Simulation summary

amorphous In2O3, In atom (bonded to 6 O; 3.74 Å from the defect) at an O vacancy holding one H (charge +1; as H on metal; the missing O was bonded to 3 In; nearest metals In at 1.9 Å, In at 2.0 Å, In at 2.9 Å, In at 3.6 Å and In at 3.7 Å) / HSE06 on r2SCAN geometries (remark: such values missed their lab check, which had only other elements; a learned potential made the glass) / quadrupole coupling C_Q of ¹¹⁵In: 117 MHz
CF4 adsorbed on bare Si(100), with buckled dimers (p(2×2)), coverage 0.85 per nm², intact / r2SCAN+rVV10 / net Bader charge on the adsorbate: -0.04 e / vacuum level shift on adsorption: -0.06 eV
formation of VO(SiH2Cl)Cl2 from VOCl3 and SiH2 via gas-phase insertion / transition-state theory with Eckart tunneling on ωB97M-V//ωB97X-D3(BJ) (remark: this method missed its lab check on rates; overstated, as the saddle lies below the reactants; may be far slower at low pressure) / log10 of the reaction probability per collision (100 °C, high-pressure limit): -1.0 / log10 of the reaction probability per collision (200 °C, high-pressure limit): -1.7 / log10 of the reaction probability per collision (300 °C, high-pressure limit): -2.1 / log10 of the reaction probability per collision (400 °C, high-pressure limit): -2.4
SiO2(101) (α-cristobalite, single SiOH: 4.9 nm⁻²), C atom (bonded to 3 H and In; one of 3 alike) of intact adsorbed InMe3, θ = 0.61 nm⁻² / PBEsol ΔSCF on r2SCAN+rVV10 geometries (remark: not checked against measurements) / core-level C 1s binding-energy shift (relative to C bonded to 3 H and In in gaseous InMe3): -0.80 eV
amorphous Si3N4 with 4.3 NH2 and 4.3 NH per nm², reaction N-[C2H6ClSi]* + MoCl5 → N-MoCl4* + [C2H6ClSi]Cl at a full inhibitor layer of dichlorodimethylsilane (bound by SiMe2Cl2 + H* → SiC2H6Cl* + HCl; 2.6 per nm²), 1.16 nm² cell / r2SCAN+rVV10 (remark: not checked against measurements; from a constrained structure, not a true saddle; its edge-sharing tetrahedra may be unusually reactive; one patch of a glass that a learned potential made; the slab has a lower form) / transition-state energy (relative to the separated reactants): 3.02 eV
surface-hydroxylated m-HfO2(-111) (2.3 OH_t and 2.3 OH_br per nm²), surface O atom (bonded to H and Hf, and to Mg of the adsorbate; accepting an H bond from O; 0.2 Å above the adsorbate-free surface's top heavy atom) beside intact adsorbed MgCp2, θ = 0.76 nm⁻² / r2SCAN on r2SCAN+rVV10 geometries (remark: partly dissociated, with a bond stretched by over 18%) / Bader charge of O (ground state): -1.35 e / Bader charge of O (with the core hole, counting its charge): -0.85 e
aqueous cleavage of the Hf-N bond of Hf(NH2)3-NHHf(NH2)3 (a cluster model of a nitrogen-rich nitride of Hf) by HF with H3O⁺, microsolvated by 3 additional H2O, c(preassociated etchant) = 1 mol/L, entering ligand first adds to the metal center / r2SCAN-D4/SMD//B3LYP-D4 (remark: this method missed its lab check; includes the metal's uptake of water; the metal may hold too few waters; forms with a further bridge, which can be much lower, were left out) / Gibbs energy of the reactant complex relative to the separated reactants (25 °C): -586.8 kJ/mol / Gibbs energy of the first transition state relative to the separated reactants (Hf-F forms, 25 °C): -562.8 kJ/mol / Gibbs energy of the intermediate relative to the separated reactants (with the bond whole and a new group other than water on the metal, 25 °C): -646.9 kJ/mol / Gibbs energy of the second transition state relative to the separated reactants (Hf-N breaks, 25 °C): -608.8 kJ/mol / Gibbs energy of the product complex relative to the separated reactants (25 °C): -637.2 kJ/mol
amorphous In-Ga-Zn oxide (In:Ga:Zn = 5:1:3), O atom (neighbours Zn at 1.91 Å (which has 4 O), In at 2.06 Å (3 O), In at 2.16 Å (6 O), Zn at 2.21 Å (5 O); 3.43 Å from the defect) at an O vacancy holding one H (charge 0; as H on metal; the missing O was bonded to 2 In, 1 Ga and 1 Zn; nearest metals Ga at 2.0 Å, In at 2.1 Å, In at 2.2 Å, Zn at 2.4 Å and In at 3.4 Å) / LAK on r2SCAN geometries (remark: not checked against measurements; a learned potential made the glass; this form is never the stable one in HSE06) / isotropic ¹⁷O hyperfine coupling: -25.9 MHz / principal ¹⁷O hyperfine value (smallest in size): -16.3 MHz / principal ¹⁷O hyperfine value (middle in size): -16.4 MHz / principal ¹⁷O hyperfine value (largest in size): -45.1 MHz
Ag-decorated Σ13 [001](320) symmetrical tilt boundary in fcc copper, substitutional solute on the Cu site, 1.45 atoms nm⁻² / r²SCAN / shortest Ag-Cu distance: 2.70 Å / Bader charge of the Ag solute: -0.09 e / expansion normal to the boundary, relative to the clean one: 0.07 Å
surface reaction CH2CO* + O* ⟶ CHCO* + OH* on the Ni(111) slab / rev-vdW-DF2 / C-H distance in the transition state (breaking bond): 1.45 Å / H-O distance in the transition state (forming bond): 1.25 Å / magnitude of the transition state's imaginary frequency (rigid slab): 1556 cm-1 / net Bader charge on the adsorbate in the transition state: -1.31 e / zero-point correction to the forward barrier: -0.15 eV
parallel bilayer of WSi2N4 on MoSi2N4 sliding from AbBcBbA BcCaCcB to AbBcBbA CaAbAaC stacking, registry given bottom first, anions in caps, strained to a shared lattice constant a / DFT-LDA (remark: not checked against measurements; the LDA lacks long-range dispersion) / interlayer binding energy (in AbBcBbA CaAbAaC stacking): 9.31 meV/Å²
gas-phase reaction Co(CO)2(NO)(PEt3) → Co(CO)2(NO) + PEt3 / a collision-limit estimate on ωB97M-V//PBE0-D3(BJ) (remark: not checked against measurements; the functionals disagree widely; spin-contaminated) / log10 of an upper bound on the high-pressure rate constant in s⁻¹ (200 °C): 2.0 / log10 of an upper bound on the high-pressure rate constant in s⁻¹ (300 °C): 5.2 / log10 of an upper bound on the high-pressure rate constant in s⁻¹ (400 °C): 7.4
the aqueous equilibrium [MoF(H2O)5]²⁺ ⇌ [MoF(OH)(H2O)4]⁺ + H⁺ / LC-ωPBE-D3(BJ)/SMD//B3LYP-D4 with no outer waters and a literature proton hydration energy (remark: the same calculation in ωB97M-V/SMD missed its lab check; the method's mean absolute error on like measurements is 4.1 log units) / pKa at 25 °C: 4.1
cubic diamond (C), Re(C), charge state -1 / PBEsol (partly with r2SCAN force constants) + T-matrix (remark: not checked against measurements; from a small supercell, whose images affect the defect strongly) / resonant phonon-scattering frequency: 4.7 THz
amorphous InGaZnO_x (In/Ga/Zn molar ratio 3/1/1), O vacancy holding one H (charge 0; as H on metal; the missing O was bonded to 3 In; nearest metals In at 1.9 Å, In at 2.1 Å, In at 2.5 Å, Zn at 2.6 Å and In at 3.6 Å) / r²SCAN (remark: not checked against measurements; a learned potential made the glass; this form is never the stable one in HSE06) / standard deviation of the whole ESR pattern from In, Ga and H hyperfine splittings: 314.1 mT / standard deviation of the whole ESR pattern from In, Ga and H hyperfine splittings (without the nucleus that adds most): 175.3 mT / participation ratio of the spin (as a share of a cell of about 170 atoms): 0.048
amorphous InGaZnO_x (In/Ga/Zn molar ratio 1/1/2), O atom (bonded to 1 In and 3 Zn; to 4 Zn without the defect; 2.20 Å from the defect) at an O vacancy (charge +2; the missing O was bonded to 2 In and 2 Zn; nearest metals Zn at 2.1 Å, In at 2.1 Å, In at 2.5 Å, Zn at 2.7 Å and Zn at 3.3 Å) / LAK on r2SCAN geometries (remark: such values missed their lab check; a learned potential made the glass) / quadrupole coupling C_Q of ¹⁷O: 3.76 MHz
β polymorph of Ga2O3 (C2/m) with 9.5×10²⁰ tungsten atoms per cm³ in place of 2.5% of its gallium atoms, neutral dopant in a periodic supercell, site coordinated by 6 O, undoped r2SCAN lattice parameters, without SOC / LAK on r2SCAN geometries (remark: not checked against measurements; dopant states pin the Fermi level, so the carrier count is an estimate) / band velocity relative to the undoped band's (corrected for the array's band folding, conduction band, at the level that one electron per dopant would reach): 0.99 / spectral weight kept by the unfolded band (conduction band, at the level that one electron per dopant would reach): 98 % / share of the band on W (conduction band, at the level that one electron per dopant would reach): 0.8 % / share of the band on the replaced atom before doping (conduction band, at the level that one electron per dopant would reach): 1.3 %
reaction MoO(Cp)* → Mo(Cp)* + O* on Mo(110) / harmonic transition-state theory on r2SCAN+rVV10//rev-vdW-DF2 (remark: the same calculation in rev-vdW-DF2 missed its lab check on barriers; the barrier may be too low, as DFT didn't follow the whole path) / log10 of the forward rate constant in s⁻¹ (200 °C): 6.8 / log10 of the forward rate constant in s⁻¹ (300 °C): 7.8 / log10 of the forward rate constant in s⁻¹ (400 °C): 8.5 / log10 of the backward rate constant in s⁻¹ (300 °C, per site at unit coverages): 6.9
clean alpha-Al2O3 (0001), ordered monolayer of the carboxylic acid C3H6O2 (R-COOH → RCOO* + H*, R = ethyl, H* on a surface anion), 5.11 molecules/nm², 1 per cell / rev-vdW-DF2 (remark: this kind of calculation missed its lab check) / monolayer thickness (from the uncoated surface's top atom to the molecules', not counting H): 4.4 Å
O interstitial in amorphous In-Ga-Zn-O (In:Ga:Zn = 1:2:1), charge -1, with O bonded to Ga at 1.89 Å, Ga at 1.97 Å / r²SCAN (remark: a learned potential made the glass) / Bader charge of that O: -0.86 e
cubic Y2O3 [#206], V(O)–V(O) pair, charge +1, spin 1/2, about C2 symmetry, nucleus: O with 4 Y at 2.18 to 2.35 Å, 5.45 Å from the atom with the most spin, mean of 2 alike / PBEsol on HSE06 geometries / isotropic ¹⁷O hyperfine coupling a: -5.48 MHz / axial ¹⁷O hyperfine coupling b (A∥ = a + 2b): -0.97 MHz / quadrupole coupling eQVzz/h of ¹⁷O: -0.69 MHz / net spin on the atom (in its Voronoi cell): 0.007 electrons
gas-phase dissociative electron attachment e⁻ + MoMe(CO) → Mo(CO)⁻ + CH3 / PBE0-D3(BJ)//ωB97X-D3(BJ) (remark: not checked against measurements; a ground state's spin is unsure) / thermochemical threshold energy at 0 K: 1.80 eV
YCoAl2 [#63], r2SCAN cell and atomic positions, with b > c > a / r2SCAN + Boltzmann transport with a constant mean free path (remark: this method missed its lab check) / ordinary weak-field Hall coefficient at 295 K (negative if electron-like) (field along a): -2.88 ×10⁻¹⁰ m³/C / ordinary weak-field Hall coefficient at 295 K (negative if electron-like) (field along b): 1.33 ×10⁻¹⁰ m³/C / ordinary weak-field Hall coefficient at 295 K (negative if electron-like) (field along c): -1.81 ×10⁻¹⁰ m³/C / ordinary weak-field Hall coefficient at 295 K (negative if electron-like) (averaged over directions): -1.12 ×10⁻¹⁰ m³/C
fcc Ir, DFT-r2SCAN optimised crystal structure / GGA-PBEsol / mean Fermi velocity: 8.53 ×10⁵ m/s